DFT (PBEsol) gives a (10-10) slab of trigonal CdGa₂HfO₆ [P-3m1, No. 164] (t_film = 8.9 Å) an ionization potential of 5.72 eV.
DFT-LDA gives a (001) slab of tetragonal Zr₈Cu [I4/mmm, No. 139] (t_film = 8.4 Å) a work function φ of 3.20 eV.
r2SCAN meta-GGA predicts that orthorhombic Y₂Zr₂BiSb [Cmcm, No. 63] has a mean interatomic distance between bismuth and its 9 nearest neighbouring atoms of 3.133 Å.
DFT-LDA predicts that a (101) slab of tetragonal Hf₅PtZn₄ [P4/mmm, No. 123] (t_film = 12.9 Å) (remark: doubtful: it includes the strain energy of another functional's geometry) has a surface energy σ of 2.25 J m-2.